Simulation summary

Crystal, Case, Theory, Remark, Result
SiH2I2 adsorbed on Si-terminated CoSi2(111), -, rev-vdW-DF2, -, ΔZPE of adsorption 0.01 eV; net QTAIM charge on the adsorbate 0.03 e; work function change upon adsorption at one adsorbate per 1.12 nm² -0.30 eV; highest harmonic vibrational frequency of the adsorbate 2187 cm^-1
amorphous InGaZnO4 surface bearing 6.9 OH groups per nm², "reaction O-H* + Ru(EtCp)2 → O-Ru(EtCp)* + EtCpH (Ru(EtCp)2 = bis(ethylcyclopentadienyl)ruthenium) at a full inhibitor layer of (dimethylamino)trimethylsilane (bound by SiMe3(NMe2) + H* → SiC3H9* + C2H7N; 3.4 per nm²), lateral cell area 1.16 nm², under 10 Pa of gas", transition-state theory on r2SCAN+rVV10, "not checked against measurements; from a constrained structure, not a true saddle; one patch of a glass that a learned potential made; the slab has a lower form; with estimated vibrations", log10 of the probability of reaction per gas-surface collision at 250 °C -48.9
the gas-phase reaction Si(NHiPr)(OMe)3 → SiH(OMe)3 + HN=CMe2, -, transition-state theory on ωB97M(2)//PBE0-D3(BJ), not checked against measurements, log10 k_uni (s⁻¹) in the high-pressure limit at 200 °C -21.5; log10 k_uni (s⁻¹) in the high-pressure limit at 300 °C -15.5; log10 k_uni (s⁻¹) in the high-pressure limit at 400 °C -11.2
uncharged aqueous species [Ge(H2PO4)2(OH)2(H2O)], "trigonal bipyramidal, singlet, ligand bound by 2 phosphoryl O, protonated at phosphoryl O ×4; ligand, in any protonation state: phosphate", ωB97M-V/SMD//B3LYP-D4 with 12 explicit outer waters, a species may have a lower form, intrinsic atomic orbital charge summed over the explicit outer waters 0.40 e